First-principles data

When SbCl3 on α-cristobalite SiO2(101) with 4.9 single silanols per nm² (coverage 0.61 per nm², intact) is calculated with HSE06-D3//r2SCAN+rVV10 (remark: the same calculation in r2SCAN+rVV10 missed its lab check), the electronic adsorption energy ΔE_ads, exothermic negative is -0.81 eV.

When Ga on In's site with added H near the interface of amorphous HfO2 on amorphous In2O3 (3.1 Å into the amorphous In2O3 from interface 1) is calculated with HSE06 hybrid DFT (remark: one site in one model; not checked against measurements), the E_b(H) at constant q = +2 (vs. free H atom, E_b > 0 means bound) is 3.52 eV, the E_b(H) at constant q = +1 (vs. free H atom, E_b > 0 means bound) is 4.90 eV, the binding energy E_b referenced to an isolated H atom, positive for a bound state, for the Fermi level at the valence band maximum of amorphous In2O3 is 5.65 eV, the hydrogen binding energy (positive when bound, relative to the free atom) for a midgap Fermi level in amorphous In2O3 is 4.63 eV and the dissociation energy for release of a free H atom, E_F = E_CBM of a-In2O3 is 3.92 eV.

When the gas-phase ion-pair formation e⁻ + AlClI → AlCl⁺ + I⁻ + e⁻ is calculated with PBE0-D3(BJ)//ωB97X-D3(BJ) (remark: not checked against measurements), the thermochemical onset at 0 K is 7.92 eV.

When the aqueous reaction of the HF2⁻ anion with Zn(OH)(H2O)2-OSn(OH)3 (a model cluster for oxides of In, Ga, Zn or Sn, including IGZO and ITO) that breaks the Zn-O bond (3 further explicit waters, etchant at 1 mol/L, a path on which the metal first binds the new group) is calculated with PBE0-D3(BJ)/SMD//B3LYP-D4 (remark: this method missed its lab check; includes the metal's uptake of water; the metal may hold too few waters; forms with a further bridge, which can be much lower, were left out), the G_rel of the product complex (25 °C, reference: infinitely separated reactants) is -83.7 kJ/mol.

We ran r2SCAN meta-GGA on an O vacancy in a stack of amorphous SiO2 between Pt(111) electrodes (5.8 Å from the electrode's outer plane at interface 1, in the amorphous SiO2, at a site bonded to 2 Si, 9.9×10¹³ per cm²) (remark: one site in one model) and found that its charge state q(E_F = E_F,electrode) is 0.00 e, its ΔN_Bader of the electrode due to the defect (positive for electrons gained) is -0.04 and its shortest distance between Si atoms across the vacancy is 2.43 angstrom.

We ran B2GP-PLYP-D3(BJ)//ωB97X-D3(BJ) on the gas-phase dissociative electron attachment e⁻ + ScH3 → ScH2 + H⁻ (remark: not checked against measurements) and found that its thermochemical onset at 0 K is 2.44 eV.

We ran rev-vdW-DF2 on Ta(C2H5)I4 adsorbed on Al-terminated Al3Ta(110) (remark: this method missed its lab check) and found that its ΔE_form (ref. Ta(s), CH4(g), HI(g), H2(g)) is -3.59 eV.

We ran r2SCAN meta-GGA on a Ga atom (with a share of the trapped electrons; neighbours O at 1.94 and 1.94 Å; H at 1.76 Å; nearest metal In at 2.77 Å; 1.76 Å from the defect) at an O vacancy holding one H (charge -1; as H on metal; the missing O was bonded to 3 In and 1 Ga; nearest metals In at 2.1 Å, Ga at 2.2 Å, In at 2.5 Å, In at 2.7 Å and In at 3.7 Å) in amorphous indium-gallium oxide (3:1 In:Ga) (remark: a learned potential made the glass; it may ionize in a larger cell; metals trap two of the electrons, and in HSE06 such forms are almost never as stable as charge +1) and found that its Δn_s in the atomic sphere relative to the same atom without the defect is 0.17.

When gaseous In(CF3) (name: (trifluoromethyl)indium) is calculated with ωB97X-D3(BJ), the zero-point energy is 0.330 eV, the harmonic wavenumber of the lowest-frequency vibration is 93 1/cm and the harmonic wavenumber of the highest-frequency mode is 1166 1/cm.

We ran ωB97X-D3(BJ) on gaseous Rh(iPr-amd)⁻ (quartet, anion of: (N,N'-diisopropylacetamidinato)rhodium) (remark: a ground state's spin is unsure) and found that its net Hirshfeld charge on the Rh atom is -0.38 e, its Hirshfeld charge on the N,N'-diisopropylacetamidinato ligand is -0.62 e, its Rh Hirshfeld spin population is 2.77 and its Hirshfeld spin population on the N,N'-diisopropylacetamidinato ligand is 0.22.

When (dimethylamino)trimethylsilane adsorbed on Si(100)(2×1) saturated with one NH2/H pair per dimer (all NH2 on one side of the row) (1.18 nm² cell, gas at 10 Pa) is calculated with transition-state theory on ωB97M-V//r2SCAN+rVV10 (remark: not checked against measurements), the log10 of the fractional coverage of physisorbed or chemisorbed intact molecules in equilibrium with the gas at 250 °C, not counting reactions is -8.0.

We ran RPBE//rev-vdW-DF2 on CH3CNHCH3/Ru(0001) (remark: the same calculation in rev-vdW-DF2 missed its lab check) and found that its ΔE_form with CH4, NH3 and H2 gases as the energy reference is 3.27 eV.

When Zn/Hf co-substituted wurtzite AlN with cation-site fractions of 8.33% Zn and 8.33% Hf ((0001) film at 0% biaxial strain, one quasi-random Al40Zn4Hf4N48 cell, single domain) is calculated with DFT (PBEsol) (remark: not checked against measurements), the elastic stiffness coefficient c11 (Voigt notation) is 338 GPa, the elastic stiffness coefficient c12 (Voigt notation) is 140 GPa, the elastic stiffness coefficient c13 (Voigt notation) is 115 GPa, the elastic stiffness coefficient c33 (Voigt notation) is 297 GPa and the elastic stiffness coefficient c44 (Voigt notation) is 98 GPa.

When the bond-cleaving attack of water, assisted by ethylenediamine (en), on the Si–N bond of the Si3N4 cluster model Si(OH)3-NHSiH3 in the aqueous phase (3 further explicit waters, etchant at 1 mol/L, associative path) is calculated with LC-ωPBE-D3(BJ)/SMD//B3LYP-D4 (remark: this method missed its lab check), the G_rel of the product complex (25 °C, reference: infinitely separated reactants) is -10.5 kJ/mol.

We ran HSE06 + Boltzmann transport with a constant mean free path on TaInSe2 (P-6m2) (r2SCAN structure) (remark: the same calculation in r2SCAN missed its lab check; the lattice has imaginary phonons at 295 K in one or more functionals; a component's sign depends on the scattering that is assumed) and found that its ordinary low-field Hall coefficient R_H for B ∥ a at 295 K (negative for electrons) is 7.42 ×10⁻¹⁰ m³/C, its ordinary weak-field Hall coefficient at 295 K with the field along the c axis (negative for electron-like carriers) is 0.440 ×10⁻¹⁰ m³/C and its direction-averaged ordinary low-field Hall coefficient R_H at 295 K (negative for electrons) is 5.09 ×10⁻¹⁰ m³/C.

We ran RPBE on rev-vdW-DF2 geometries on one Nb atom on a free-standing trigonal-prismatic (1H) TaS2 monolayer lacking one S atom in the upper face and the S atom directly beneath it (remark: the same calculation in r2SCAN+rVV10 missed its lab check; a lower state that displaces an atom of the sheet isn't counted) and found that its −ΔE_ads at the most stable site, relative to the free atom is 5.80 eV and its energy of the lowest-energy site referenced to the adatom on the pristine sheet is 0.01 eV.

We ran ωB97M-V//ωB97X-D3(BJ) on gaseous CoCpI and found that its ground-state spin multiplicity is 4.

When a rearranged form of fluorinated monoclinic ZrO2(-111), with F, after adsorbing 6.0 HF per nm² (1.33 nm² cell) is calculated with r2SCAN+rVV10 (remark: a rebuilt layer, which a real surface needn't reach), the valence band maximum of the slab's upper half relative to vacuum is -9.05 eV and the LUMO level of the upper half of the slab relative to vacuum is -4.65 eV.

We ran r2SCAN meta-GGA on an O atom (bonded to 3 In and 1 Zn; 3.85 Å from the defect) at interstitial H (charge +1; as a hydroxyl; nearest metals Zn at 2.3 Å, In at 2.6 Å, In at 2.6 Å, Zn at 2.6 Å and In at 3.0 Å) in a-In–Ga–Zn–O with cation ratio In:Ga:Zn = 4:2:3 (remark: not checked against measurements; a learned potential made the glass; the structure isn't a minimum in HSE06; includes a lasting rearrangement of the glass; without the cell's charged background, about 0.2 eV higher per unit of positive charge; with the core hole its sign may differ) and found that its ΔE_B(O 1s, initial state) with respect to the pristine-film O average is 0.07 eV and its initial-state O 1s core-level binding energy shift relative to the same atom in the defect-free structure is -0.08 eV.

When electron-impact ion-pair formation from gas-phase WCl4 giving WCl3⁺ and Cl⁻ is calculated with PBE0-D3(BJ)//ωB97X-D3(BJ) (remark: not checked against measurements; a ground state's spin is unsure), the thermochemical onset at 0 K is 8.55 eV.

When CNH(ads) → CN(ads) + H(ads) on the Cu(111) surface is calculated with RPBE//rev-vdW-DF2 (remark: not checked against measurements), the ΔE_r (each adsorbed species calculated separately) is -0.16 eV.

We ran RPBE//rev-vdW-DF2 on atomic zinc adsorbed as a layer on Co(0001) (0.85 nm² cell) (remark: not checked against measurements) and found that its E_ads per adsorbate at 1.2 nm⁻² (average, negative = bound) is -0.96 eV, its E_ads per adsorbate at 11.8 nm⁻² (average, negative = bound) is -1.08 eV, its E_ads per adsorbate at 14.1 nm⁻² (average, negative = bound) is -1.09 eV, its E_ads per adsorbate at 16.5 nm⁻² (average, negative = bound) is -1.05 eV and its E_ads per adsorbate at 18.8 nm⁻² (average, negative = bound) is -1.05 eV.

We ran r2SCAN meta-GGA on monoclinic (P21/c) ZrO2 with Lu on 6.25% of the cation sites and compensating vacancies on 1.56% of the O sites (clamped to the polar phase's (001) plane at 0% biaxial strain, in its own lowest orientation, one quasi-random Zr30Lu2O63 cell) (remark: not checked against measurements) and found that its shortest lattice parameter of the pseudocubic cell is 5.082 angstrom, its intermediate-length cell edge in the pseudocubic setting is 5.289 angstrom and its length of the longest pseudocubic cell edge is 5.323 angstrom.

When the gas-phase reaction HfCl4 + Si(NH2)4 → Hf(NH2)Cl3 + SiCl(NH2)3 (second reactant: a molecular model of an amino group; surface modeled: silicon nitride) is calculated with ωB97M-V//ωB97X-D3(BJ) (remark: not checked against measurements; the pair has a much lower bound form, so the molecule may stay on the site instead), the enthalpy change of the reaction at 298 K is 33.0 kJ/mol, the reaction Gibbs energy Δ_rG at 100 °C and 1 bar is 9.7 kJ/mol, the reaction Gibbs energy Δ_rG at 200 °C and 1 bar is 3.4 kJ/mol, the reaction Gibbs energy Δ_rG at 300 °C and 1 bar is -2.8 kJ/mol and the reaction Gibbs energy Δ_rG at 400 °C and 1 bar is -9.1 kJ/mol.